DFT results

crystal; symmetry; case; functional; remark; result
MgCd3SeTe3; Pm; -; DFT-r2SCAN; -; "mean bond length at the Cd site for 4-fold coordination 2.795 Å; mean bond length at the Mg site for 4-fold coordination 2.748 Å"
cubic K4Ta3BiO12; Im-3m; niobium substitutional on tantalum (Nb(Ta)), 1/6 substitution; evGW@r2SCAN; -; "computed largest energy gap near the Fermi level 2.661 eV; computed energy gap between occupied and unoccupied states 2.661 eV"
orthorhombic MgScPt4Si2; Amm2; neutral silicon vacancy (V(Si)) (9-fold site), 24-atom cell, μi = μi(pure element); DFT-HSE06; doubtful: it includes the strain energy of another functional's geometry; defect formation enthalpy ΔHf 2.30 eV
TiRh2; Cmmm; (010) surface, 11.8 Å film; DFT-PBEsol; -; surface energy per unit area 2.68 J/m^2
trigonal TlGeVCl6; P312; neutral lithium interstitial (Li(i)), simulation box of 27 atoms; DFT-r2SCAN; -; maximum host-atom displacement 0.203 Å
tetragonal Sc2Mn2CSi2; I4/mmm; neutral carbon vacancy (V(C)), simulation box of 35 atoms; DFT-PBEsol; -; "DOS near EF (about ±0.4 eV) 0.775 states/eV per atom; degree of spin polarisation around EF -0.07 %; total magnetization of the cell 4.617 μB; maximum local spin moment 0.609 μB"
cubic HgTl; Pm-3m; (110) surface, t_film = 5.3 Å; DFT-r2SCAN; -; surface energy per unit area 0.32 J/m^2
orthorhombic Fe11Co2Pt2Ni; Pmm2; tungsten substitutional on iron (W(Fe)) (site 5 of 7), 1/22 substitution; r2SCAN+rVV10; doubtful: it includes the strain energy of another functional's geometry; substitutional energy 1.36 eV
tetragonal VW4Si3; I4/mcm; (101) surface, t_film = 6.4 Å; HISS; -; computed VBM–CBM gap 0.00 eV
monoclinic sodium nickel oxide; P21/c; (010) surface, t_film = 6.0 Å; r2SCAN+rVV10; -; ionisation energy 4.33 eV
rhombohedral ordered In0.5Al0.5Sb; R3m; -1% in-plane biaxial strain, (0001)-oriented (pseudocubic {111}); DFT-PBEsol; -; "computed largest energy gap near the Fermi level 0.432 eV; computed energy gap between occupied and unoccupied states 0.432 eV"
monoclinic In3GaAl2P6; Pm; neutral gallium on the aluminum site (Ga(Al)) (site 1 of 2), 24-atom cell, μi = μi(pure element); DFT-PBEsol; -; defect formation enthalpy ΔHf 0.37 eV